Computed values

## amorphous Ni3Si, melt-quenched
GGA-PBEsol results
remark: one sample is partly crystalline; a learned potential made the glass
mass-to-volume ratio m/V: 7.87 g/cm^3
volume change from the Pm-3m crystal with as many atoms (uncertain by 0.5 points or more): 4.1 %

## monoclinic Hf0.5Zr0.5O2 (P21/c) with 6.25% of its metal sites occupied by Ge and 3.12% of its O sites empty, the vacancies being uncompensated, fully relaxed, single Hf15Zr15Ge2O62 SQS
r²SCAN+rVV10 results
crystallographic density: 7.736 g/cm^3
ω_eff of the polar phonons: 339 cm-1

## ruthenium monoaluminide (RuAl) (Pm-3m), randomly distributed Al vacancies, c = 6.1/100 per lattice site, or 12% relative to Al sites only
GGA-PBEsol results
volumetric mass density: 8.08 g/cm^3
volumetric strain with respect to the ideal crystal with an equal number of sites (error bar of at least 0.5 percentage points): -2.9 %

## amorphous LuSi, melt-quenched
GGA-PBEsol results
remark: a learned potential made the glass
mass-to-volume ratio m/V: 8.14 g/cm^3
volume change from the Cmcm crystal with as many atoms (uncertain by 0.5 points or more): 5.7 %

## W36Si14N50 in the amorphous state, nspin = 1
r2SCAN meta-GGA results
remark: not checked against measurements; a learned potential made the glass
mass-to-volume ratio: 10.64 g/cm^3
density of states at the Fermi level: 0.23 states/(eV atom)

## Pca2₁ HfO2 with 9.38% Ba on cation sites, compensated by vacancies on 4.69% of O sites, fully relaxed, single Hf29Ba3O61 SQS
r²SCAN+rVV10 results
remark: a more distorted form of the stress-free polar phase is lower
crystallographic density: 9.954 g/cm^3
ω_eff of the polar phonons: 286 cm-1

## wurtzite-type Al0.75Sc0.25N with zinc substituted on 8.33% and zirconium on 8.33% of the cation sites, fully relaxed, single Al28Sc12Zr4Zn4N48 SQS
r²SCAN+rVV10 results
crystallographic density: 3.822 g/cm^3
ω_eff,⊥ of the polar phonons (⊥ c): 588 cm-1
effective frequency of polar phonons polarised along c: 463 cm-1

## P21/c HfO2 with 6.25% of the cations replaced by Y, charge-balanced by O vacancies at 1.56% site concentration, epitaxially strained to the (001) plane of the polar phase at -3% biaxial strain, in its own lowest-energy orientation, single Hf30Y2O63 SQS
r²SCAN+rVV10 results
crystallographic density: 10.227 g/cm^3
ω_eff of the polar phonons: 365 cm-1

## monoclinic (P21/c) HfO2 with Nb on 12.5% of the cation sites and N on 6.25% of the anion sites, stress-free, one quasi-random Hf28Nb4O60N4 cell
r²SCAN+rVV10 results
crystallographic density: 9.739 g/cm^3
ω_eff of the polar phonons: 345 cm-1

## tetragonal P42/nmc HfO2 with Y and Ta substituting 3.12% and 3.12% of the cations, respectively, fully relaxed, single Hf30YTaO64 SQS
r²SCAN+rVV10 results
crystallographic density: 10.416 g/cm^3

## crystalline Lu(C5H5)3, molecular crystal, space group P212121, 4 formula units per primitive cell, hypothetical packing copied from the Yb analogue
rev-vdW-DF2 results
dens.: 2.159 g/cm^3
shortest unit-cell edge: 7.853 angstrom
median of the three unit-cell edge lengths: 8.154 angstrom
longest lattice parameter: 17.791 angstrom
lowest optical phonon frequency at Γ: 26 cm-1

## solid Zr(C9H16NO2)2(NEt2)2 (C9H16NO2 has SMILES COCCCN=C(C)C=C(C)[O-]), C2/c molecular crystal with 2 formula units in the primitive unit cell
rev-vdW-DF2 results
dens.: 1.245 g/cm^3
unique-axis lattice constant: 9.705 angstrom